Simulation summary

formula & space group & system & theory & net μ_spin per cell [μB] & largest on-site spin moment [μB] \\
\hline
ordered Ba0.5Ca0.5CO3 & P2_1/m & B_C defect (site 2 of 2), 1 in 8 & r2SCAN+D3(BJ)-ATM & 1 & 0.397 \\
Mg3V2O8 & Cmce & As_O defect (site 1 of 3), 1 in 16 & PBEsol & 1 & 0.305 \\